First-principles data

- O jump along Si(0)-Si(+1)-O (entry 21, Si-Si distance 2.38 Å, Si-O-Si angle 127°) in model E of the Si(111)-SiO2 interface with a strain of -1.5% and a net charge of +1: r2SCAN (VASP, relaxed) total-energy change for the migration step 5.32 eV, diffusion barrier 5.32 eV
- arsenic diffusing along the Si²⁺–O–Si³⁺ bridge (across site 30, ∠Si–O–Si = 171°) at a rough Si(001)/SiO2 interface strained by +6.0%: HSE06 hybrid DFT total-energy change for the migration step 0.00260 eV, diffusion barrier 1.84 eV
- Ge hopping along O-Si⁴⁺-O at a Si(110)/SiO2 interface, model D (around 20: Si-O-Si 140° and 144°) at -5.0% strain: HSE06 (CP2K, on relaxed structures) total-energy change for the migration step -0.654 eV, diffusion barrier 0.716 eV
- B migration along O-Si⁴⁺-O in amorphous SiO2 under +8.0% strain (model B, around site 1, Si-O-Si angles 117° and 130°): PET-MAD (a learned potential) total-energy change for the migration step -0.644 eV, diffusion barrier 1.01 eV
- Al hopping along Si¹⁺-Si³⁺-O at a rough Si(001)/SiO2 interface (entry 16: Si-Si 2.34 Å, Si-O-Si 138°): r2SCAN (CP2K, on a learned potential's structure) total-energy change for the migration step -1.88 eV, diffusion barrier 0.0647 eV
- Si hopping along C(for Si³⁺)-O-Si⁴⁺ at a Si(001)/SiO2 interface, model B (across 1: Si-O-Si 123°) at -3.0% strain: PET-MAD (a learned potential) total-energy change for the migration step 1.65 eV, diffusion barrier 2.59 eV
- Mg moving from one O to the next past their shared Si⁴⁺ in model A of non-crystalline SiO2 (around site 1, with Si-O-Si angles of 119° and 138°): PET-MAD (a learned potential) total-energy change for the migration step -0.551 eV, diffusion barrier 0.267 eV
- O hopping along Ge(for Si³⁺)-CH2(for O)-Si⁴⁺ in amorphous SiO2 with an oxygen vacancy (across 42: Si-O-Si 155°): HSE06 hybrid DFT total-energy change for the migration step -0.753 eV, diffusion barrier 1.81 eV
- N hopping along CH2(for O)-Si⁴⁺-O at a Si(110)/SiO2 interface, model A (around 19: Si-O-Si 139° and 147°) at -1.2% strain: PET-MAD (a learned potential) total-energy change for the migration step 2.66 eV, diffusion barrier 3.90 eV
- sulfur moving along the Si(0)–Si(II)–O route at the model A (001) Si–SiO2 interface (entry 15, 2.34 Å Si–Si bond, 138° Si–O–Si angle, total charge +1): PET-MAD (a learned potential) total-energy change for the migration step 2.40 eV, diffusion barrier 3.09 eV
- C hopping along O-Si⁴⁺-O at a Si(110)/SiO2 interface, model A (around 8: Si-O-Si 129° and 153°) at +4.5% strain: PET-MAD (a learned potential) total-energy change for the migration step -0.613 eV, diffusion barrier 1.78 eV
- Si⁰→Si¹⁺→O hop of antimony at the (111)-oriented Si/SiO2 interface (structural model A, entry no. 40, Si–Si = 2.33 Å, Si–O–Si = 140°) with +6.0% applied strain: r2SCAN (CP2K, on a learned potential's structure, spin orbit: False) total-energy change for the migration step 1.22 eV, diffusion barrier 1.50 eV